First-principles data

rev-vdW-DF2 predicts that AbbA BccB → AbbA CaaC sliding of GaSe-type In$_2$SSe (S-In-In-Se from the bottom) on GaSe-type In$_2$SSe (Se-In-In-S from the bottom) (site letters run upward through the stack, cations lowercase and anions uppercase) (remark: not checked against measurements; sensitive to the choice of valence shells) has an energy of a shear domain wall (Frenkel-Kontorova model) of 0.699 eV/nm, an energy of a tensile domain wall (Frenkel-Kontorova model) of 1.161 eV/nm and a width of a tensile domain wall (Frenkel-Kontorova model) of 5.15 nm.